First-principles data

[LDA] CrF₆ (space group R3̄), (112̄0)-plane biaxial strain: +1.5%, cell clamped out of plane: elastic strain energy = 1.037 meV per atom, ⟨σ∥⟩ (tension positive) = 0.945 GPa
[Stillinger-Weber (force field)] CdZn₄S₂Se₃ (space group R3m), biaxial ε∥ = +2.4%, (0001) plane: elastic strain energy = 10.44 meV per atom, ⟨σ∥⟩ (tension positive) = 3.098 GPa
[PBEsol] Cu₂ZnSi₂ (space group C2/m), biaxial ε∥ = +2%, (001) plane (remark: doubtful): elastic strain energy = 4.266 meV per atom
[r²SCAN] B₂NSb, two-dimensional crystal, +1.5% in-plane biaxial strain: elastic strain energy = 4.843 meV per atom, mean normal membrane stress (tension positive) = 1.573 N/m
[PET-MAD-S 1.6 (machine-learned potential)] NiAl2 (space group C2/m), -1.5% biaxial strain in the (100) plane: elastic strain energy = 4.612 meV per atom, ⟨σ∥⟩ (tension positive) = -3.863 GPa
[PBEsol] LiYbAg₂Sb₂ (space group P3̄m1), biaxial ε∥ = +3%, (0001) plane: elastic strain energy = 13.46 meV per atom, ⟨σ∥⟩ (tension positive) = 3.207 GPa
[HSE06] TaAs (space group I4₁md), -2% strain applied along the [100] axis: elastic strain energy = 5.266 meV per atom, axial stress under uniaxial loading (tensile positive) = -4.883 GPa
[SevenNet-l3i5 (machine-learned potential)] RhCo₄Ga₅ (space group P4/mmm), +1% strain along [001], no Poisson relaxation: elastic strain energy = 0.830 meV per atom, axial stress under uniaxial loading (tensile positive) = 2.116 GPa
[MACE-MPA-0 (machine-learned potential)] NpH₃ (space group P3̄m1), (0001)-plane biaxial strain: +3.6%, cell clamped out of plane (remark: doubtful): elastic strain energy = 17.49 meV per atom, ⟨σ∥⟩ (tension positive) = 7.339 GPa
[r²SCAN] V3Al (space group Pm-3n), +0.5% biaxial strain in the (001) plane (remark: doubtful): elastic strain energy = -0.585 meV per atom
[MACE-MPA-0 (machine-learned potential)] Cu3AsS4 (space group P-43m), +3% uniaxial strain along [001], other dimensions held: elastic strain energy = 4.147 meV per atom, axial stress under uniaxial loading (tensile positive) = 2.341 GPa
[PBEsol] SnPtS₄ (space group P4̄m2), +3% strain along [001], no Poisson relaxation: elastic strain energy = 3.963 meV per atom, axial stress under uniaxial loading (tensile positive) = 2.022 GPa